HSE06 on r2SCAN geometries gives Pmc21 MgZnO2 doped with 1.3×10^21 cm^-3 Sb on Zn sites (6.25% substitution) (ordered alloy, neutral dopant supercell, cell not relaxed after doping (undoped r2SCAN lattice), m site, no spin-orbit) (remark: not checked against measurements; another form is close in energy, and other methods may prefer it) a mean energy of the second-lowest Sb p level in the conduction band (above the valence band edge) of 6.15 eV, a bottom of the second-lowest Sb p level in the conduction band (above the valence band edge) of 6.10 eV, a top of the second-lowest Sb p level in the conduction band (above the valence band edge) of 6.21 eV, a filling of the second-lowest Sb p level in the conduction band of 0.0 % and a share on Sb of the second-lowest Sb p level in the conduction band of 35 %.